DFT results

DFT (r2SCAN) gives orthorhombic CsCaInO3 (Cmcm, #63) a m_e* (DOS) of 0.40 m_e, an effective density of states in the conduction band at 300 K of 6.4e+18 cm⁻³, a gap to the next-higher conduction band of 2.21 eV, an effective mass (holes) of 1.7 m_e, a density of states effective mass of holes of 7.2 m_e and a valence band effective density of states N_v at 300 K of 4.9e+20 cm⁻³.